Computed values

ordered Mg0.5Cd0.5Te (Cm, no. 8) by DFT (r2SCAN) (remark: signs depend on the cell's orientation) => d11 (SHG) -30.3 pm/V, d32 (SHG) 26.1 pm/V, d13 (SHG) 17.2 pm/V, d12 (SHG) 13.2 pm/V, d33 (SHG) -12.8 pm/V, d31 (SHG) -11.5 pm/V
LuAsO4 (I41/amd) by DFT (r2SCAN) => computed band-gap energy 4.7 eV
rock-salt ScN by DFT (r2SCAN) => frequency of the highest polar LO mode 655 cm⁻¹ [experiment: ScN (Fm-3m): zone-centre LO phonon 677 cm⁻¹ (film)]
zabuyelite (Li2CO3) by DFT (r2SCAN) => closest C–O contact distance 1.27 Å, closest Li–O contact distance 1.89 Å